Calculated properties

According to LAK with a full core hole on r2SCAN geometries, an O atom (neighbours Ga at 1.87 Å (which has 4 O), In at 2.17 Å (5 O), In at 2.20 Å (5 O), Zn at 2.36 Å (4 O)) in amorphous InGaZnO4 (cooled at 3 K/ps) (defect-free, quenched sample 3, 1 eV broadening, energy scale calibrated to ZnO's measured peak) (remark: not checked against measurements; a learned potential made the glass) has an O K-edge σ<sub>abs</sub> at peak 1 of 3 of 1.07 Mb, an O K-edge absorption cross section at the 2nd of 3 peaks of 0.74 Mb and an O K-edge XANES intensity at the top of peak 3 of 3 (as a cross section) of 0.39 Mb.
At the r2SCAN with half a core hole level, an O atom (neighbours Zn at 1.88 Å (which has 4 O), Zn at 2.02 Å (5 O), Zn at 2.06 Å (4 O), In at 2.32 Å (4 O); 3.4 Å from the defect) at an O vacancy (charge 0; the missing O was bonded to 1 In and 3 Zn; nearest metals Zn at 1.7 Å, In at 1.9 Å, Zn at 1.9 Å, Zn at 2.2 Å and Zn at 3.0 Å) in amorphous In-Zn oxide (In:Zn = 1:3) (1 eV broadening, energy scale calibrated to ZnO's measured peak) (remark: not checked against measurements; a learned potential made the glass; it may ionize in a larger cell) shows an O K-edge σ<sub>abs</sub> at peak 1 of 3 of 0.91 Mb, an O K-edge absorption cross section at the 2nd of 3 peaks of 0.95 Mb and an O K-edge XANES intensity at the top of peak 3 of 3 (as a cross section) of 0.76 Mb.